First-principles data

According to PBEsol on r2SCAN geometries, an extra Sb atom in amorphous sp²-bonded BN (mean over cells' lowest sites) (remark: not checked against measurements; the glass is a bond-switching model; the guest binds to a flaw of the glass in some cells; an electronic state is unsure) has a charge-state transition level (0/−) referenced to the VBM of 1.18 eV.
According to ωB97X-D3(BJ), the reactant complex of the gas-phase protolysis Ta((CH3)3CN)(N(CH3)2)3 + CH3OH → Ta((CH3)3CN)(N(CH3)2)2(CH3O) + HN(CH3)2 (spin-zero state) has an entropy difference ΔS vs. free reactants (298 K, 1 bar) of -149.4 J/(mol K) and a sum of Hirshfeld atomic charges Σq over the fragment from reactant 1 of 0.06 e.